First-principles data

a free-standing (010) film of 6 cation layers cut from antipolar orthorhombic (Pbca) Hf0.5Zr0.5O2 (indexed on a 10.0 × 5.2 × 5.1 Å cell, Hf and Zr in alternate planes, with 2 H2O taken up on each face per 51 Å² cell) was studied in r²SCAN+rVV10 (remark: not checked against measurements; sensitive to the arrangement of H), where its distance between cation planes 1 and 2, counting from the side with the higher vacuum potential equals 2.568 Å, its distance between cation planes 2 and 3, counting from the side with the higher vacuum potential equals 2.633 Å, its distance between cation planes 3 and 4, counting from the side with the higher vacuum potential equals 2.615 Å, its distance between cation planes 4 and 5, counting from the side with the higher vacuum potential equals 2.631 Å and its distance between cation planes 5 and 6, counting from the side with the higher vacuum potential equals 2.579 Å. Within B2GP-PLYP-D3(BJ)//ωB97X-D3(BJ), gaseous Zr(OiPr)2 (name: diisopropoxozirconium) (remark: not checked against measurements; a ground state's spin is unsure) is found to have a vertical IE of 5.66 eV, an adiabatic ionisation potential (AIP) of 5.44 eV and an electron affinity E(optimized neutral) − E(optimized anion) of 0.65 eV. Ce-doped o-HfO2 (Pca2₁) at 12.5% cation substitution with clustered dopants (unstressed, Hf28Ce4O64 simulation cell, polarization switching of 32 f.u. along the lowest unconstrained path identified) was studied in r2SCAN (remark: not checked against measurements; its saddle is one of uniform reversal), where its barrier height for polarization switching equals 50.4 meV per formula unit. The N–Ni complex (N_Si–Ni_i) in Si (silicon) (charge +1, Cs symmetry, atom: the defect's N, with 3 Si and 1 Ni as neighbours) was studied in r2SCAN (remark: the structure may be metastable in r2SCAN; further local modes may be missing), where its largest principal self-force constant with all other atoms frozen equals 17.7 eV/Å², its intermediate principal value of the onsite force-constant tensor Φii (all other atoms clamped) equals 9.39 eV/Å² and its on-site force constant along the softest direction (all other atoms fixed) equals 7.91 eV/Å². Within r2SCAN, an O atom (bonded to 3 Ga; 2.73 Å from the defect) at interstitial H (charge -1; as H on metal; nearest metals Ga at 1.7 Å, In at 2.0 Å, Ga at 2.7 Å, In at 3.3 Å and In at 3.3 Å) in amorphous InGaO_x (In/Ga = 1/1) (remark: such values missed their lab check; a learned potential made the glass; usually not the lowest form at this charge) is found to have a ¹⁷O C_Q of 5.64 MHz and a quadrupolar asymmetry parameter ηQ of 0.22. the gas-phase dissociative electron attachment e⁻ + ScH(vinyl)2 → ScH(vinyl) + C2H3⁻ was studied in r²SCAN-D4//ωB97X-D3(BJ) (remark: not checked against measurements), where its 0 K thermochemical limit for the reaction equals 2.98 eV. Within rev-vdW-DF2//r²SCAN+rVV10, the reaction Ru(tmm)(CO)3 → Ru(tmm)(CO)2* + CO (Ru(tmm)(CO)3 = tricarbonyl(trimethylenemethane)ruthenium) at a full inhibitor layer of CF3COOH (bound by CF3COOH + OH* → C2O2F3* + H2O; 3.4 per nm²) on a-SiO2 (4.1 OH/nm²) (slab cell with a surface area of 1.45 nm²) (remark: not checked against measurements; one patch of a glass that a learned potential made; the separated products may be too high; the slab has a lower form) is found to have a reaction energy between isolated reactants and isolated products of 1.90 eV. Within LAK on r²SCAN geometries, an O atom (neighbours Ga at 1.90 Å (which has 4 O), Zn at 2.04 Å (3 O), In at 2.17 Å (6 O), In at 2.49 Å (6 O); 3.14 Å from the defect) at an O vacancy (charge +1; the missing O was bonded to 1 In, 1 Ga and 2 Zn; nearest metals Zn at 2.1 Å, Zn at 2.1 Å, In at 2.5 Å, Ga at 2.9 Å and Ga at 3.2 Å) in a-In–Ga–Zn–O with cation ratio In:Ga:Zn = 3:1:2 (remark: not checked against measurements; a learned potential made the glass; it may ionize in a larger cell; this form is never the stable one in HSE06) is found to have an A_iso(¹⁷O) of -61.8 MHz, a principal value of A(¹⁷O) with the smallest magnitude of -56.0 MHz, an intermediate-magnitude principal value of the ¹⁷O hyperfine tensor of -56.1 MHz and a largest-magnitude principal value of the ¹⁷O hyperfine tensor of -73.4 MHz. an isolated pair of neutral Ne and K atoms (lowest electronic state found, relative to the separate atoms) was studied in scalar-relativistic PBE0 (remark: not checked against measurements), where its potential energy of interaction with the atoms 2.6 Å apart equals 0.131 eV, its potential energy of interaction with the atoms 2.8 Å apart equals 0.078 eV and its potential energy of interaction with the atoms 3 Å apart equals 0.050 eV. SiH2OC(CH3)(CHC(CH3)(O)) adsorbed on Mo(111) was studied in optB88-vdW//rev-vdW-DF2 (remark: the same calculation in rev-vdW-DF2 missed its lab check; some starts fell apart, so it may be short-lived), where its formation energy relative to CH4(g), H2O(g), SiH4(g) and H2(g) equals 0.52 eV. Within PBE0-D3(BJ)/SMD//B3LYP-D4 with no outer waters, the aqueous equilibrium [Ni(C2O4)(H2O)4] + C2O4²⁻ ⇌ [Ni(C2O4)2(H2O)2]²⁻ + 2 H2O (ligand, in any protonation state: oxalate) (remark: the same calculation in ωB97M-V/SMD missed its lab check; the method's mean absolute error on like measurements is 8.8 log units) is found to have a log₁₀ K_bind (25 °C) of 10.1. AlCl3 adsorbed on GaN(0001), with OH on three in four of the top Ga atoms and H2O on the rest (coverage 0.95 per nm², intact) was studied in HSE06-D3//r²SCAN+rVV10 (remark: not checked against measurements; the slab has an unscreened polarization field; the surface is metastable, as it has a lower form; a bond of the surface opens), where its E_ads (vs. ½ Al2Cl6) equals -2.34 eV. Within PBE0-D3(BJ)//ωB97X-D3(BJ), the gas-phase dissociative ionization e⁻ + HfMeCl → HfMe⁺ + Cl + 2 e⁻ (remark: not checked against measurements) is found to have a 0 K thermochemical limit for the reaction of 11.54 eV. the loss of one H atom from adsorbed CH3CCHC to the Ru(10-11) surface, leaving CH2CCHC* and H* was studied in optB88-vdW//rev-vdW-DF2 (remark: the same calculation in rev-vdW-DF2 missed its lab check), where its transition-state energy relative to the adsorbed reactant equals 0.49 eV. tetragonal (P42/nmc) ZrO2:Ga with Ga at a cation-site fraction of 12.5% and compensating V_O at an O-site fraction of 3.12% (unstressed, disorder represented by a single Zr28Ga4O62 quasirandom cell) was studied in PBEsol (remark: not checked against measurements; the tetragonal cell is distorted, and is tetragonal only on average), where its shortest pseudocubic lattice parameter equals 5.052 Å, its median of the three pseudocubic lattice parameters equals 5.095 Å and its longest edge of the pseudocubic cell equals 5.136 Å. the elementary step CH2CH* → CH2* + CH* on IrAl(110) with mixed Al/Ir termination was studied in rev-vdW-DF2 (remark: this method missed its lab check), where its transition-state energy relative to the adsorbed reactant equals 1.42 eV. non-polar orthorhombic (Pbcn) HfO2 with La on 3.12% of the cation sites, Al on 3.12% of the cation sites and compensating vacancies on 1.56% of the O sites (stress-free, one quasi-random Hf30LaAlO63 cell) was studied in PBEsol (remark: not checked against measurements), where its shortest pseudocubic lattice parameter equals 4.923 Å, its median of the three pseudocubic lattice parameters equals 5.186 Å and its longest edge of the pseudocubic cell equals 5.660 Å. Within RPBE//rev-vdW-DF2, the reaction N(CH3)2* + N2H4* → HN(CH3)2* + NH2NH* on Mo/N-terminated β-Mo2N(001) (remark: a lower minimum lies just before the saddle; the top lies below the separated reactants or products) is found to have an activation barrier from reactants adsorbed at infinite separation of -0.27 eV. An H atom (neighbours In at 1.81 Å (which has 4 O), Zn at 1.83 Å (4 O); nearest O at 2.47 and 2.67 Å) at an O vacancy holding two H (charge 0; as two H on metals; the missing O was bonded to 4 In; nearest metals In at 2.1 Å, In at 2.3 Å, In at 2.3 Å, In at 2.5 Å and Zn at 3.5 Å) in amorphous InGaZnO4 of low density (5.53 g/cm³) was studied in LAK on r²SCAN geometries (remark: such values missed their lab check, which had only other elements; a learned potential made the glass; the structure isn't a minimum in HSE06), where its C_Q (e²qQ/h) of ²H equals 0.066 MHz and its quadrupolar asymmetry parameter ηQ equals 0.12. Within optB88-vdW//rev-vdW-DF2, ScZn2 (P6_3/mmc) (remark: not checked against measurements) is found to have an enthalpy of formation at 298 K (harmonic approximation) of -0.356 eV atom⁻¹. interstitial N2 in a-InGaZnO with In:Ga:Zn = 2:1:3 (at a site beside a void where it rests at charge 0 as an N2 molecule, with N bonded to Zn at 2.24 Å, Zn at 2.46 Å, and N bonded to no metal, Fermi level at the conduction band minimum, against N2 gas) was studied in DD-PBE0 (remark: a learned potential made the glass; not checked against measurements; without dispersion; one site in one model), where its charged-state formation energy (q = 0) equals 1.94 eV. phosphorus-doped 2H-WS2 (P63/mmc) at a doping level of 3.7×10²⁰ atoms/cm³ (1% S-site substitution) (bulk layered structure, periodically repeated neutral impurities, r2SCAN+rVV10 lattice of the pure host, spin-orbit coupling not included) was studied in r²SCAN on r²SCAN+rVV10 geometries (remark: not checked against measurements), where its Fermi-surface band velocity as a fraction of the undoped band's, corrected for folding by the dopant superlattice equals 0.96, its retained spectral weight (unfolded band, Fermi surface) equals 84 %, its P character of the band at the Fermi surface equals 3.9 % and its percentage contribution of the replaced atom to the undoped band at the Fermi level equals 0.3 %. Within r²SCAN ΔSCF on r²SCAN+rVV10 geometries, a C atom (in C5HF6O2; bonded to 3 F and C; one of 2 alike) of reacted hexafluoroacetylacetone (enol) (split into C5HF6O2 (on Hf) and H (on O)) on amorphous HfO2 with 6.7 OH per nm² (coverage 0.84 per nm²) (remark: its lab check passed, but had no case like this; one small patch, and a learned potential made the glass; other products may be lower) is found to have a C 1s core ionization energy (relative to the vacuum level of the surface with no adsorbate, calibrated using one experimental peak) of 296.88 eV. the 2-cation-layer unsupported (101) slab of anatase TiO2 (space group I41/amd) (adsorbate-free) was studied in LDA on r²SCAN+rVV10 geometries (remark: not checked against measurements; these methods wrongly put other TiO2 phases below rutile), where its total energy referenced to the bulk rutile structure (space group P42/mnm) equals 392.0 meV per cation and its energy of the bulk counterpart above bulk rutile (P42/mnm) equals -35.8 meV per cation.